Calculated properties

Within GGA-PBEsol, TaWMo2P4 (P3m1) is found to have a ΔHf of -0.76 eV atom⁻¹.
Sc3As2Se (C2/c) was studied in TM, where its D(E) averaged from about 0.4 eV below to about 0.4 eV above EF equals 0.337 states/eV per atom.